compound, symmetry, system, theory, remark, result
quartz (O2Si), P3221, "B_Si–Cu_i center, spin magnetic moments of 1 and 0 μB in charge states +1 and 0, respectively", HISS, this method missed its lab check, ε(+/0) − Ev 3.33 eV; Ec − ε(+/0) 5.64 eV
monoclinic HfO2, P21/c, "Te_O, charge +1, spin 1/2, on the O site with 3 Hf at a mean 2.08 Å, about C1 symmetry, nucleus: O with 3 Hf at 2.05 to 2.16 Å, 3.18 Å from the atom with the most spin", r2SCAN on HSE06 geometries, this charge is never the stable one; in a test radical the isotropic part was over 25% off the all-electron value, ¹⁷O Fermi contact term -11.1 MHz; A_dip(¹⁷O) (A∥ = A_iso + 2A_dip) -3.60 MHz